Task: estimate the HSE06 result for a ZrCuGa(11-20) slab (P-6m2) (slab thickness = 8.3 Å) (remark: doubtful: it includes the strain energy of another functional's geometry).
Answer: E_surf 2.00 J/m^2